DFT-PBEsol predicts that ZrRh5 (Cmmm) has a computed band gap E_g of 0.0 eV.
SOGGA gives Rh4CuZnGa2 (P4/mmm) (P4/mmm chemical order, 33% hetero-pairs) a computed band gap E_g of 0.0 eV.
hybrid DFT (HSE06) predicts that AgSnBi2Te4 (P2/m) has a computed band gap E_g of 0.0 eV.
hybrid DFT (HSE06) gives HfTa2NiSi4 (Pmm2) (at 3 GPa) a computed band gap E_g of 0.0 eV.